r2SCAN+SOC predicts that a neutral Hg self-interstitial (Hg_i) in ordered Mg0.25Cd0.5Hg0.25S (Pm, monoclinic) (relative to the pure elements, supercell of 32 atoms) (remark: doubtful: it includes the strain energy of another functional's geometry) has a defect formation energy of 2.09 eV. r2SCAN+rVV10 gives a neutral N vacancy (site 8 of 8) in In6GaAlN8 (Pm) (32-atom cell) (remark: doubtful) a net spin moment of the cell of 0.500 μB and a largest spin moment on one atom of 0.020 μB. DSH predicts that TiRuFeGe (F-43m, cubic) has a calculated widest gap near the Fermi level of 1.438 eV and a calculated gap between filled and empty levels of 1.438 eV. HSE06 predicts that the Mn2ZnO6(10-10) surface (P-31m, trigonal) (12.4 Å thick film) has a net moment of 0.44 μB per atom. r²SCAN gives a neutral Ba vacancy (VBa) in BaMnPtO6 (P312, trigonal) (relative to the pure elements, supercell of 54 atoms) a defect formation energy of 10.28 eV. r²SCAN gives the Fe5Co3(100) surface (I4/mmm, tetragonal) (5.9 Å thick film) a density of states within about 0.2 eV of the Fermi level of 0.527 states/eV per atom, a spin polarisation near the Fermi level of -62.27 % and a largest spin moment on one atom of 3.106 μB. PET-OMAD-S (machine-learned potential) predicts that SrLa2Al2Ge4 (Cm, monoclinic) has a transverse speed of sound in a polycrystal of 2.188 km/s and an elastic Debye temperature of 256.8 K. r²SCAN gives η2-AlCu (remark: doubtful) a density of states within about 0.4 eV of the Fermi level of 0.184 states/eV per atom. r²SCAN gives a neutral Ca-on-Pt antisite (CaPt) (5-fold site) in Ca2Pt3CuAl4 (P-4m2, tetragonal) (relative to the pure elements, supercell of 30 atoms) a defect formation energy of 4.39 eV. r²SCAN gives the V2Pt(001) surface (Fmmm, orthorhombic) (17.6 Å thick film) a mean distance to the nearest neighbour of 2.653 Å, a distance between the film's outermost nuclei of 15.77 Å and a shortest distance between two atoms of 2.653 Å. PBEsol predicts that the Zr2PdGe2(100) surface (P4/mbm, tetragonal) (6.6 Å thick film) has a work function of 3.59 eV. PBEsol predicts that the TaNi(001) surface (P4/nmm, tetragonal) (11.5 Å thick film) has a density of states within about 0.2 eV of the Fermi level of 0.851 states/eV per atom. PBEsol predicts that a neutral In vacancy (VIn) in La10In3Sb3 (P-62m, hexagonal) (relative to the pure elements, supercell of 32 atoms) has a defect formation energy of 1.93 eV. MACE-MPA-0 (machine-learned potential) predicts that Pd2PtZn2O8 (C2/m) has a bulk modulus of 119 GPa. AM05 predicts that a neutral Pt vacancy (VPt) in Pt2CuAl (I4/mmm, tetragonal) (relative to the pure elements, supercell of 32 atoms) (remark: doubtful: it includes the strain energy of another functional's geometry) has a defect formation energy of 2.17 eV. HSE06 predicts that a neutral Ga-on-In antisite (site 2 of 3) in In3GaAl2P6 (Pm) (24-atom cell, from the pure elements) (remark: doubtful: it includes the strain energy of another functional's geometry) has a defect formation energy of -0.34 eV.